1. rearranged form of bare β-Si3N4(0001), one impact of a neutral 25 eV Cl atom, incident along the normal, on a line that passes 1.78 Å from N 0.8 Å below the top and 0.46 Å from Si 1.9 Å below the top, slab at 0 K, depths below the host's highest atom, negative above it: r²SCAN molecular dynamics (remark: one trajectory, not a mean) projectile depth after 40.2 fs 0.62 angstrom, projectile depth after 57.7 fs 0.15 angstrom, projectile depth after 140.1 fs -1.82 angstrom, projectile depth after 293.2 fs -1.94 angstrom, projectile depth after 461.6 fs -2.05 angstrom, projectile depth after 632.8 fs -1.23 angstrom
2. (100)-oriented Si slab with a 2×1 reconstruction and every dimer atom singly terminated by Br, one impact of a neutral 35 eV Ar atom, at normal incidence, aiming point 0.1 Å from the highest-lying atom (Br), impact line 0.10 Å from Br 2.1 Å higher than the top and 0.70 Å from Si at the top, slab temperature 0 K, depths taken below the host's highest atom, negative above it: r²SCAN molecular dynamics (remark: one trajectory, not a mean) projectile depth after 1 fs -5.97 angstrom, projectile depth after 6 fs -5.32 angstrom, projectile depth after 11 fs -4.67 angstrom, projectile depth after 16.2 fs -4.03 angstrom, projectile depth after 23.7 fs -3.39 angstrom, projectile depth after 26.3 fs -3.37 angstrom
3. initially bare TiN(100), after 11.2 exchanges per nm² of N for 2 O, one impact of a neutral 25 eV Ar atom, normal incidence, trajectory passing 1.72 Å from an O atom 0.4 Å above the top and 1.61 Å from an O atom 0.2 Å above the top, slab at 0 K, depth measured down from the host's highest atom, negative above it: r²SCAN molecular dynamics (remark: one trajectory, not a mean) projectile depth after 40 fs -0.54 angstrom, projectile depth after 53.8 fs -0.60 angstrom, projectile depth after 72.6 fs -0.85 angstrom, projectile depth after 97.9 fs -1.45 angstrom, projectile depth after 134.8 fs -2.71 angstrom, projectile depth after 151.6 fs -3.30 angstrom
4. bare non-crystalline Al₂O₃, one impact of a neutral 50 eV Ar atom, incidence along the surface normal, impact parameter 0.83 Å with respect to O at 1.5 Å depth and 1.21 Å with respect to Al at 1.9 Å depth, surface temperature 0 K, depth counted downward from the top host atom: r²SCAN molecular dynamics (remark: one trajectory, not a mean; a learned potential made the glass) projectile depth after 26.5 fs 1.39 angstrom, projectile depth after 36.1 fs 1.89 angstrom, projectile depth after 70.1 fs 2.96 angstrom, projectile depth after 113.7 fs 4.12 angstrom, projectile depth after 217.4 fs 4.67 angstrom, projectile depth after 298.7 fs 4.54 angstrom
5. α-quartz SiO₂(0001) with 9.7 geminal silanols per nm² after 6.3 OH per nm² were exchanged for Cl, one impact of a neutral 50 eV Ar atom, normal incidence, impact parameters 1.52 Å to Cl (0.7 Å above the surface) and 1.33 Å to O (2.2 Å below), slab at 0 K, depth measured from the topmost host atom, positive inward: r²SCAN molecular dynamics (remark: one trajectory, not a mean) projectile depth after 441.3 fs 6.01 angstrom